{"compound": "HBr/Si(100)-(2×1)-Br (one Br bonded to each dimer atom)", "system": "molecularly adsorbed at 0.85 per nm²", "method": "RPBE-D3//r2SCAN+rVV10", "remark": "not checked against measurements", "E_slab+ads − E_slab − E_ads,free [eV]": -0.19}
{"compound": "reaction 5 Ti(CH3)2Cp2(g) + 9 SiH2I2(g) → Ti5Si3(s) + 10 CpH(g) + 6 SiHI3(g) + 5 C2H4(g) + 6 H2(g)", "method": "r2SCAN+rVV10//rev-vdW-DF2", "remark": "this method missed its lab check, putting depositions too far uphill", "electronic energy of reaction [eV]": 9.84, "reaction free energy ΔG(T = 200 °C, pi = 1 bar for each gas) [eV]": 0.55, "reaction free energy ΔG(T = 300 °C, pi = 1 bar for each gas) [eV]": -1.23, "reaction free energy ΔG(T = 400 °C, pi = 1 bar for each gas) [eV]": -2.98}
{"compound": "TiO2 (anatase, 16 f.u.) with Ti partially replaced by 1 Y and 1 P", "system": "lowest-energy arrangement found, stress-free, space group Pm, axes of the ideal anatase cell with a ≤ b, single domain at 0 K, clamped strain", "method": "DFT-PBEsol", "remark": "the same calculation in r2SCAN+rVV10 missed its lab check; the cell is polar, so this may be a frozen ferroelectric's response", "avg. static dielectric constant κ": 56.2, "static dielectric constant ε0 in the a direction": 88.3, "εb(0)": 55.4, "static relative permittivity along the c axis": 24.8}
{"compound": "InGaZnO4 in a low-density amorphous state at 5.24 g/cm³", "system": "O atom (bonded to 2 In and 1 Ga; 3.58 Å from the defect) at interstitial H (charge +1; as a hydroxyl; nearest metals Ga at 2.4 Å, In at 2.6 Å, Zn at 2.7 Å, Ga at 2.9 Å and Zn at 3.4 Å)", "method": "DFT-r2SCAN", "remark": "such values missed their lab check; a learned potential made the glass", "C_Q(¹⁷O) [MHz]": 5.54, "electric-field-gradient (EFG) asymmetry η": 0.59}